When gallium- and lutetium-codoped wurtzite AlN, with 4.17% and 4.17% of cation sites occupied, respectively (σ = 0, single SQS configuration, Al44Ga2Lu2N48) is calculated with GGA-PBEsol, the longitudinal sound speed along c at open circuit is 9.74 km/s.
We ran optB88-vdW//rev-vdW-DF2 on the reaction Al(CH3)2(Cp)* → Al(CH3)2* + (Cp)* on Al/Co-terminated CoAl(110) (remark: the same calculation in rev-vdW-DF2 missed its lab check; a lower path, on which other bonds change too, may exist; further bonds break past the saddle) and found that its activation barrier from the adsorbed reactant is 0.18 eV and its energy of the transition state relative to the gas-phase reactant is -1.37 eV.
We ran rev-vdW-DF2//r2SCAN+rVV10 on the reaction O-H* + MoCl5 → O-MoCl4* + HCl on a-Al2O3 with a surface OH coverage of 7.2 per nm² (A = 1.11 nm² per cell) (remark: r2SCAN+rVV10 missed its lab check on barriers; a higher saddle may lie on the way; one patch of a glass that a learned potential made; other bonds change too; the slab has a lower form) and found that its transition-state energy (relative to the separated reactants) is -1.01 eV.
When Ag_{i} migration in cubic diamond (C) (path: the lowest for long-range travel, charge 0) is calculated with r²SCAN (remark: a change of spin could lower the barrier; a rival form or path lies close; this method missed its lab check), the migration volume (positive if pressure raises the barrier) is 0.5 Å³, the slope of the migration barrier with tensile biaxial strain in the (001) plane (minimum over orientations) is -114 meV/%, the slope of the migration barrier with tensile biaxial strain in the (001) plane (maximum over orientations) is 149 meV/%, the slope of the migration barrier with tensile strain under uniaxial stress along [110] (minimum over orientations) is -142 meV/% and the slope of the migration barrier with tensile strain under uniaxial stress along [110] (maximum over orientations) is 289 meV/%.
We ran r2SCAN+rVV10 on vacancy-compensated Sc-doped Pca2₁ Hf0.5Zr0.5O2, Sc on 6.25% of cation sites and vacancies on 1.56% of O sites ((111) film, biaxial strain ε = -1%, one quasi-random cation arrangement in a Hf15Zr15Sc2O63 cell) and found that its effective coordination number of O is 3.4 and its mean bond length of O is 2.128 Å.
When Nb_Al at the (111) CTB in Al (Fm-3m, cubic) (vs. its position in the bulk host) is calculated with PBEsol on rescaled r2SCAN geometries (VASP) (remark: not checked against measurements; the reference site may not be converged), the site energy (0.0 Å from the fault's middle, in hexagonal stacking) is -0.054 eV and the site energy (2.3 Å from the fault's middle, in cubic stacking) is 0.150 eV.
When GeH4 on clean Co(0001) (coverage 1.19 per nm², reacted: split into GeH (on Co) and 3 × H (on Co), 3 Ge-H bonds opened) is calculated with r2SCAN+rVV10, the shortest bond from adsorbate Ge to surface Co is 2.28 Å and the shortest bond from adsorbate H to surface Co is 1.67 Å.
We ran PBE0-D3(BJ)//ωB97X-D3(BJ) on the gas-phase dissociative ionization e⁻ + GeMe3(NHMe) → GeMe3⁺ + NHMe + 2 e⁻ (remark: not checked against measurements) and found that its thermochemical threshold energy at 0 K is 9.60 eV.
We ran LDA on r2SCAN+rVV10 geometries on Y substituting for Hf paired with an O vacancy at the 180° domain wall on (010) in polar orthorhombic (Pca2₁) Hf0.5Zr0.5O2 (Pbca-type DW (tetragonal-mode reversal, no polar-layer shift), alternating (001) cation planes, charge state +1, complex at (0, 0, 0) and (-0.25, -0.25, -0.25) of the nonpolar parent, 3-coordinate O site, 53 Å² of DW per complex, DW migration with O crossing the cation plane) (remark: not checked against measurements; a lower path may be missing; a well on the path isn't counted; uncorrected for its images' field, which can attract the wall) and found that its highest overall climb for the wall to pass the defect (easier direction) is 0.838 eV and its highest overall climb for the wall to pass the defect (harder direction) is 1.588 eV.
When the complexation equilibrium [Ni(H2O)6]²⁺ + CN⁻ ⇌ [Ni(CN)(H2O)5]⁺ + H2O in water (ligand, in any protonation state: cyanide) is calculated with r2SCAN-D4/SMD//B3LYP-D4 with no outer waters (remark: the same calculation in ωB97M-V/SMD missed its lab check; the method's mean absolute error on like measurements is 8.8 log units), the log10 of the binding constant at 25 °C is 13.6.
We ran BEEF-vdW on rescaled rev-vdW-DF2 geometries on one In-for-Si substitution 2.7 Å deep in IrSi(011) with Si termination (axes chosen so that b < a < c) (remark: the same calculation in rev-vdW-DF2 missed its lab check on pure metals; reference state: a whole plane shifted sideways, so it may depend on the slab's size) and found that its segregation energy (from the like site 4.5 Å deep, negative if this site is favored) is -0.25 eV.
We ran PBE0-D3(BJ)//ωB97X-D3(BJ) on gaseous Si(nPr)Cl3 (name: trichloro(propyl)silane) (remark: this method's mean absolute error is over its lab check's limit) and found that its adiabatic electron affinity is 0.38 eV.
When a 3-atom Ru cluster on β-Si3N4(0001) with 6.0 Si-H and 6.0 NH per nm² (energetically lowest form found, including reactive binding to the surface) is calculated with rev-vdW-DF2 (remark: the same calculation in r2SCAN+rVV10 missed its lab check; it reacts with the surface, and a lower structure may well be missing), the binding energy per atom against isolated adatoms (positive if bound) is 1.60 eV, the energy per atom relative to the bulk metal is 2.81 eV and the binding energy per atom against free atoms (positive if bound) is 4.35 eV.
When Cu at the Σ19 (116)[1-10] symmetric tilt grain boundary in bcc Mo (substitutional at the most open Mo site, one solute per 0.61 nm²) is calculated with r²SCAN (remark: this method missed its lab check), the segregation energy from a substitutional site in bulk Mo (negative if bound) is -0.35 eV.
We ran GGA-PBEsol on the 180° DW on (100) in tetragonal KNbO3 (-2% epitaxial strain, polar axis along the film normal) (remark: the same calculation in r2SCAN+rVV10 missed its lab check) and found that its wall width 2ξ of a tanh profile is 2.0 Å.
When LuNiAl4 (Cmcm) (r2SCAN structure, axes a < c < b) is calculated with r2SCAN + Boltzmann transport with a constant relaxation time (remark: this method missed its lab check on Hall coefficients for a constant mean free path; so anisotropic that a polycrystal's value can lie far from the mean), the ordinary weak-field Hall coefficient at 295 K (negative if electron-like) (field along a) is 2.17 ×10⁻¹⁰ m³/C, the ordinary weak-field Hall coefficient at 295 K (negative if electron-like) (field along b) is 1.11 ×10⁻¹⁰ m³/C, the ordinary weak-field Hall coefficient at 295 K (negative if electron-like) (field along c) is 0.571 ×10⁻¹⁰ m³/C and the ordinary weak-field Hall coefficient at 295 K (negative if electron-like) (averaged over directions) is 1.28 ×10⁻¹⁰ m³/C.